Within r2SCAN meta-GGA, Ba2Zn2(PO4)2(TeO3) (P21/c) is found to have an electron Fröhlich parameter αe of 11.6.

Within r2SCAN with spin–orbit coupling, MnNi6Rh2 (C2/m) is found to have a μ_orb of Mn (spins ∥ b) of 0.020 μB, a μ_orb of Rh (spins ∥ b) of 0.033 μB, an orbital contribution to the Mn magnetic moment with spins oriented along [0.58 0 1] of 0.022 μB and an orbital contribution to the Rh magnetic moment with spins oriented along [0.58 0 1] of 0.034 μB.